{"compound": "w-AlN", "system": "Si replacing N, charge 0, spin 1/2, about C1 symmetry, nucleus: Al with 3 N at 1.86 to 1.89 Å and 1 Si at 2.27 Å, 2.27 Å from the atom with the most spin", "method": "DD-PBE0 on HSE06 geometries", "remark": "the isotropic part lacks core polarization", "²⁷Al isotropic hyperfine coupling constant [MHz]": 106, "²⁷Al anisotropic hyperfine constant b (A∥ = a + 2b) [MHz]": 18.3}
{"compound": "alpha-Al₂O₃", "space_group": "R3̄c, #167", "system": "pair made of Mg replacing Al and H at an interstitial site, charge -1, spin 1/2, about C3 symmetry, nucleus: Al with 6 O at 1.86 to 1.98 Å, 2.77 Å from the atom with the most spin, mean of 3 alike", "method": "PBEsol on HSE06 geometries", "remark": "this charge is never the stable one; the isotropic part lacks core polarization", "²⁷Al isotropic hyperfine coupling constant [MHz]": -2.81, "²⁷Al anisotropic hyperfine constant b (A∥ = a + 2b) [MHz]": 0.68}